Within DFT-r2SCAN, the recoil ejection of InCl from the surface of reconstructed amorphous InGaZnO4 with OH, then OH replaced by Cl at 3.4 per nm² (whole InCl group kicked along the outward surface normal, 4 In–O bonds to the surface, group's In atom 1.89 Å below the topmost atom, 1.16 nm² cell, 0 K) (remark: a learned potential made the glass) is found to have a mean length of its In-O bonds to the surface before the kick of 2.15 Å, an intragroup In-Cl bond length before the kick of 2.41 Å, a net Bader (AIM) charge on the group in the pre-recoil state of 1.24 e, a Bader effective charge of the struck indium atom before momentum transfer of 1.89 e and a mean partial charge from Bader analysis on the oxygen attached to it before momentum transfer of -1.29 e.